Simulation summary

Ni2 Pd1 Pt1 [P4/mmm] / GGA-PBEsol / polycrystalline longitudinal elastic wave velocity v_l 5.080 km/s / polycrystalline shear wave velocity 2.597 km/s / θ_D from the mean sound velocity 371.1 K